DFT results

## NaNiUSe3 (Cmcm)
DFT-r2SCAN results
average volume per atom: 23.8 Å3/atom

## InHfCo2 (Fm-3m, no. 225)
DFT-r2SCAN results
minimum cobalt–hafnium bond distance d_min: 2.71 angstrom
minimum cobalt–indium bond distance d_min: 2.71 angstrom

## Mg14HfZr (Pm)
DFT-r2SCAN results
DOS at the Fermi level: 0.49 per eV per atom

## Ti2Hf3Sb3 (P63/mcm, no. 193)
DFT-r2SCAN results
magnitude of e²qQ/h at the Ti site: 18.8 MHz
Ti NQR frequency ν_NQR (highest line): 4.03 MHz
electric field gradient (EFG) V_zz at antimony nuclei: 11.3 ×10²¹ V/m²
Sb quadrupolar asymmetry parameter η_Q: 0.83
magnitude of e²qQ/h at the Sb site: 148 MHz
Sb NQR frequency ν_NQR (highest line): 40.2 MHz

## La3Se2S (Immm, no. 71)
r²SCAN+rVV10 results
elastic constant C11: 127 GPa
elastic constant C12: 21.9 GPa
elastic constant C13: 88.4 GPa
elastic constant C22: 194 GPa
elastic constant C23: 21.7 GPa
elastic constant C33: 127 GPa

## InCuNiMn (F-43m, no. 216)
DFT-r2SCAN results
average partial charge on manganese by Bader partitioning: 0.62 e
average partial charge on nickel by Bader partitioning: -0.53 e
average partial charge on copper by Bader partitioning: -0.33 e
average partial charge on indium by Bader partitioning: 0.23 e

## Mn4La2Ra2O11 (Cmmm, no. 65)
r²SCAN+U results
c-axis electron effective mass: 0.23 m_0
m_e* along a: 2.2 m_0
effective electron mass in the b direction: 41 m_0

## Sr4SbI5 (C2/m, no. 12)
r²SCAN+rVV10 results
average volume per atom: 43.4 Å3/atom

## GaFrH3 (C2/m, no. 12)
DFT-r2SCAN results
minimum gallium–hydrogen bond distance d_min: 1.61 angstrom
minimum francium–hydrogen bond distance d_min: 3.12 angstrom

## Zn2PtSc2 (Cmmm, no. 65)
DFT-r2SCAN results
minimum Zn–Zn interatomic distance: 2.43 angstrom
minimum platinum–zinc bond distance d_min: 2.67 angstrom
minimum scandium–zinc bond distance d_min: 2.83 angstrom

## CaMg9Ag3 (C2/m)
DFT-r2SCAN results
B_0: 48 GPa

## PaCr2CdO8 (I-4m2, no. 119)
r²SCAN+U results
average volume per atom: 13.2 Å3/atom

## Y5SbSe4 (Immm, no. 71)
r²SCAN+rVV10 results
average Bader volume of Y: 16.3 Å³
average Bader volume of Sb: 38.8 Å³
average Bader volume of Se: 32.0 Å³

## KCm(NH2)4 (C2/c, no. 15)
DFT-r2SCAN results
number of electrons in occupied 3p states per K atom: 6.0
occupied K 3p band centre relative to the VBM: -13.01 eV
per-atom curium 6d orbital population (occupied states): 1.2
mean energy of filled Cm 6d states referenced to the top of the valence band: -2.66 eV
per-atom curium 5f orbital population (occupied states): 7.1
mean energy of filled Cm 5f states referenced to the top of the valence band: -1.08 eV

## In2Pt3Ba (P6/mmm, no. 191)
DFT-r2SCAN results
unscreened free-carrier plasma energy ħω_p: 5.17 eV
unscreened plasma energy (minimum over polarisation directions): 3.14 eV
position of the lowest plasmon resonance: 11.14 eV
plasmonic FOM (−Re ε/Im ε) at 633 nm: 0.80
fraction of incident sunlight absorbed by an opaque specimen: 35 %
T_lum (film thickness 10 nm): 38 %

## SnCoLa2O6 (C2/m, no. 12)
r²SCAN+U results
calculated hydrostatic deformation potential of the lowest direct gap (dE/d ln V): 1.54 eV
relative change in magnetic moment per unit volumetric strain, (dM/M)/(dV/V): 0.02
incompressibility K: 147 GPa

## OsNbTe4 (Pmn21, no. 31)
r²SCAN+rVV10 results
DOS at the Fermi level (SOC included): 0.40 per eV per atom

## V5TaC6 (C2/m, no. 12)
DFT-r2SCAN results
Drude plasma frequency: 3.81 eV
Fermi velocity v_F (rms): 3.61 ×10⁵ m/s
resistivity–mean free path product (ρλ): 13.0 ×10⁻¹⁶ Ω m²
minimum plasma frequency: 3.65 eV
largest principal value of ω_p: 4.06 eV
product of resistivity and electron mean free path along the most favourable axis: 11.7 ×10⁻¹⁶ Ω m²

## Ni4SrBaSi2 (P-6m2, no. 187)
DFT-r2SCAN results
electric field gradient (EFG) V_zz at barium nuclei: -25.6 ×10²¹ V/m²
Ba quadrupolar asymmetry parameter η_Q: 0.00
magnitude of e²qQ/h at the Ba site: 146 MHz
Ba NQR frequency ν_NQR (highest line): 73.1 MHz
electric field gradient (EFG) V_zz at strontium nuclei: -10.2 ×10²¹ V/m²
Sr quadrupolar asymmetry parameter η_Q: 0.00

## Rb4V6O24Te3 (R-3c, no. 167)
DFT-r2SCAN results
electron eff. mass (ab plane): 24 m_0

## Sc4Ni3Si (Pmm2)
DFT-r2SCAN results
ε_2 at 0.5 eV excluding the intraband (Drude) term: 44
ε_2 at 0.75 eV excluding the intraband (Drude) term: 46
ε_2 at 1 eV excluding the intraband (Drude) term: 36
ε_2 at 1.25 eV excluding the intraband (Drude) term: 33
ε_2 at 1.5 eV excluding the intraband (Drude) term: 23
ε_2 at 2 eV excluding the intraband (Drude) term: 18

## LaGa3 (P63/mmc)
DFT-r2SCAN results
remark: metallic, and in good metals electrons carry most of the heat
ratio of bulk modulus to shear modulus: 1.59
longitudinal sound velocity v_L: 4.37 km/s
shear wave velocity: 2.56 km/s
average sound velocity: 2.84 km/s
Debye temperature θ_D: 303 K
minimum phonon thermal conductivity: 0.68 W/mK

## NbRhGa (P-6m2)
DFT-r2SCAN results
PDOS(E_F) of niobium 4d orbitals per eV per atom of Nb: 0.66
PDOS(E_F) of rhodium 4d orbitals per eV per atom of Rh: 0.31
PDOS(E_F) of gallium 4s orbitals per eV per atom of Ga: 0.017
PDOS(E_F) of gallium 4p orbitals per eV per atom of Ga: 0.19

## Zn3Zr2Y (P4/mmm, no. 123)
DFT-r2SCAN results
PDOS(E_F) of yttrium 4d orbitals per eV per atom of Y: 1.13
PDOS(E_F) of zirconium 4d orbitals per eV per atom of Zr: 0.81
PDOS(E_F) of zinc 3d orbitals per eV per atom of Zn: 0.013